r2SCAN+rVV10 predicts that one NO molecule in Si32P4O74 model of phosphosilicate glass with one phosphorus atom per eight silicon atoms (static structure, most stable location in one simulation box, center-to-nearest-atom distance in undisturbed glass: 3.29 Å, shortest O···O contact: 3.08 Å) (remark: the glass is a bond-switching model; the search can miss sites where the gas takes an electron or reacts) has a harmonic vibrational frequency of the guest's highest mode with the glass atoms frozen of 1990 cm⁻¹, a harmonic vibrational frequency of the guest's 2nd highest mode with the glass atoms frozen of 90 cm⁻¹, a 3rd highest guest harmonic frequency in the frozen-host approximation of 80 cm⁻¹, a harmonic vibrational frequency of the guest's 4th highest mode with the glass atoms frozen of 60 cm⁻¹, a harmonic vibrational frequency of the guest's 5th highest mode with the glass atoms frozen of 60 cm⁻¹ and a harmonic vibrational frequency of the guest's 6th highest mode with the glass atoms frozen of 50 cm⁻¹.
r2SCAN+rVV10 gives a polar o-phase (Pca21) HfO2 (001) film with 6 layers of metal ions and vacuum on both sides (polar direction [001], H2O taken up on top and bottom (1 each per 26 Å² cell), faces identified by the polarization of the freshly cut slab) (remark: not checked against measurements; the film left that phase as it relaxed, and what it became depends on the search) a layer-resolved ECoN, cation layer 1 from the positive (P+) polar surface of 6.0, a layer-resolved ECoN, cation layer 2 from the positive (P+) polar surface of 6.7, a layer-resolved ECoN, cation layer 3 from the positive (P+) polar surface of 6.8, a layer-resolved ECoN, cation layer 4 from the positive (P+) polar surface of 6.8, a layer-resolved ECoN, cation layer 5 from the positive (P+) polar surface of 6.7 and a layer-resolved ECoN, cation layer 6 from the positive (P+) polar surface of 6.0.
HISS + one-dimensional multiphonon theory with HSE06 coupling gives a defect pair of a single vacancy and a N substitutional in Ge (germanium) (net spin moment: 1 μB for charge -2, 0 μB for charge -3) (remark: the carrier changes its orbital on the way; such values missed their lab check badly, and real capture can be far faster) a direct MPE electron capture cross section at room temperature (initial charge -2) of 1.2e-16 cm².
B2GP-PLYP-D3(BJ)//ωB97X-D3(BJ) gives the gas-phase dissociation InH2(NMe3) → InH(NMe3) + H (remark: not checked against measurements) a bond dissociation energy at 0 K of 1.54 eV.
rev-vdW-DF2//r2SCAN+rVV10 gives the reaction HfI4 → HfI3* + I* at a full inhibitor layer of acetylacetone (enol) (bound by Hacac → C5H7O2* + ½ H2; 2.7 per nm²) on bare Cu(111) surface (1.48 nm² surface unit cell) (remark: not checked against measurements; from a constrained structure, not a true saddle; the inhibitors move aside, over an unknown barrier; the top may be a constrained point on the way into the layer) an ETS relative to the separated reactants of -0.16 eV and an increase in TS energy caused by the inhibitor, relative to the uninhibited surface, each at its best site of 1.82 eV.
DD-PBE0 gives nitrogen incorporated in place of oxygen in the amorphous InGaZnO4 network (oxygen position formerly bound to one zinc atom at 2.16 Å and three indium atoms at 2.06, 2.21 and 2.24 Å) (remark: a learned potential made the glass; not checked against measurements, and a related check on crystals missed; one site in one model; includes a lasting rearrangement of the glass) a transition level (1-/1+) below Ec of 1.74 eV and a transition level (1-/1+) above Ev of 1.78 eV.
RPBE on r2SCAN+rVV10 geometries predicts that one Ga atom on free-standing monolayer GaS with one S vacancy in the upper face (remark: the same calculation in r2SCAN+rVV10 missed its lab check; may not be converged) has a binding strength at the deepest site, measured from the isolated atom (positive if bound) of 0.77 eV, an ETS − E_free atom for penetration through the sheet of 1.21 eV, a lowest-energy-site energy with respect to an adatom on the pristine monolayer of -0.31 eV and an energy at the through-sheet saddle point with respect to an adatom on the defect-free sheet of 1.67 eV.
r2SCAN predicts that V_ZrV_Si in ZrSi (zirconium monosilicide) (Cmcm) (remark: not checked against measurements) has a pairing energy (> 0 is attractive) for Si vacancy and Zr vacancy of 0.66 eV.
r2SCAN+rVV10 gives La-substituted wurtzite Al0.67Sc0.33N (16.7% cation-site substitution) ((0001) growth plane, +3% biaxial strain, one quasi-random Al24Sc16La8N48 simulation cell, free of domain walls) a frozen-ion piezoelectric constant e33 of -0.43 C/m², an ion-relaxation contribution to e33 of 3.07 C/m² and a clamped-ion elastic stiffness constant c33 of 308 GPa.
ωB97X-D3(BJ) predicts that the gas-phase oxidative addition Ru(chd)(CO)2 + H2 → RuH2(chd)(CO)2 (chd: 1,3-cyclohexadiene) (remark: a species has a lower, rearranged form; the path may end in a higher isomer of the product) has a distance between the formerly bonded H atoms in the product of 3.19 angstrom, a Mayer bond order of the broken H–H bond in the product of 0.00, a Ru-H distance (shorter new bond in the product) of 1.63 Å, a Ru-H Mayer bond order (shorter new bond in the product) of 0.74, a Ru-H distance (longer new bond in the product) of 1.65 Å and a Ru-H Mayer bond order (longer new bond in the product) of 0.78.
harmonic transition-state theory on RPBE//rev-vdW-DF2 gives the reaction iPr-amd* + O* → CH3CH(CH2)NC(CH3)NCH(CH3)CH3* + OH* on Co(0001) (iPr-amd: N,N'-diisopropylacetamidinate) a log₁₀(k1/s⁻¹), forward step, per site with θ = 1 for each adsorbed reactant, T = 200 °C of -6.7, a log₁₀(k1/s⁻¹), forward step, per site with θ = 1 for each adsorbed reactant, T = 300 °C of -3.4, a log₁₀(k1/s⁻¹), forward step, per site with θ = 1 for each adsorbed reactant, T = 400 °C of -1.1 and a log10(k_rev/s⁻¹) at 300 °C, per site at unit coverages of 2.0.
optB88-vdW//rev-vdW-DF2 gives the dissociation of adsorbed H2 into 2 H adatoms on Ir(111) with CH2CHCH2 preadsorbed at 2.9 nm⁻² (1.03 nm² surface supercell) (remark: the same calculation in rev-vdW-DF2 missed its lab check on clean surfaces' barriers; the saddle is mainly another motion than the bond's breaking; the clean surface's value is doubtful) a difference in gas-referenced transition-state energy between the covered and clean surfaces (covered − clean) of 0.04 eV.
r2SCAN+rVV10 predicts that wurtzite Al0.75Sc0.25N with Ge on 12.5% of the cation sites and compensating vacancies on 4.17% of the cation sites (stress-free, one quasi-random Al28Sc12Ge6N48 cell) (remark: not checked against measurements) has a lattice constant a of 3.236 angstrom and a cell length c of 4.999 angstrom.
transition-state theory on optB88-vdW//r2SCAN+rVV10 predicts that the reaction C2H5S* → C2H5* + S* at a full inhibitor layer of ethanethiol (bound by EtSH → C2H5S* + ½ H2; 5.9 per nm²) on bare Mo(110) (1.54 nm² cell) (remark: r2SCAN+rVV10 missed its lab check on layers' densities and losses) has a forward activation energy from the Arrhenius equation at 250 °C of 0.63 eV, a log10 of the forward rate coefficient in s⁻¹ at 250 °C of 7.2 and a base-10 logarithm of the per-site forward rate in s⁻¹ at 250 °C, assuming no reverse reaction of 7.2.
PBEsol predicts that the band of the Si-O stretch of O bonded to two Si (mixed with the O-Si stretch of SiH3 bonded to O; one mode per cell) at the reacting site after the step O-H* + SiH3(NiPr2) → O-SiH3* + HNiPr2 on α-cristobalite SiO2(101) with a single-silanol density of 4.9 nm⁻² (1.6 nm² supercell) (remark: the product may have lower forms) has an average length of the stretching bonds of 1.613 angstrom.
PBEsol + Boltzmann transport predicts that C40 vanadium disilicide (remark: the same calculation in r2SCAN missed its lab check) has a ρa(373 K), phonon-limited of 79.6 μΩ·cm, a ρph along the c axis at 373 K of 42.0 μΩ·cm and a directionally averaged electron-phonon resistivity at 373 K of 61.3 μΩ·cm.